Simulation summary

At the vdW-DF-cx level, a neutral Ge vacancy in Si3GeSn2 (P3m1) (24-atom cell, from the pure elements) (remark: doubtful: it includes the strain energy of another functional's geometry) shows a ΔE_f of 1.67 eV.
According to r2SCAN+D3(BJ), the Cu_{i}⁰ defect in TiSnS2Se2 (#156) (24-atom cell, from the pure elements) has a ΔE_f of -0.11 eV.
At the PBEsol level, the V_{O}⁰ defect (5-fold site) in ordered Ba0.5Sr0.5TiO3 (#107) (30-atom cell, from the pure elements) shows a ΔE_f of 5.49 eV.
At the PW91 level, a neutral Se vacancy in BaPbSSe (R3m) (28-atom cell, from the pure elements) (remark: doubtful: it includes the strain energy of another functional's geometry) shows a ΔE_f of 2.98 eV.